Calculated properties

[r2SCAN] AgGaSn₂ [P4/mmm, No. 123]: ρ = 7.720 g/cm³, mean distance to the closest neighbouring atom = 3.094 Å, a-axis lattice constant = 3.275 Å, cell length c = 8.325 Å, average distance from the Ga site to its 12 nearest neighbors = 3.193 Å
[r2SCAN] La₄SiSeS₂ [P2/m, No. 10]: ρ = 5.452 g/cm³, mean distance to the closest neighbouring atom = 3.000 Å, a-axis lattice constant = 7.365 Å, unit cell dimension b = 4.286 Å, cell length c = 7.441 Å, lattice parameter β (conventional cell) = 109.5 deg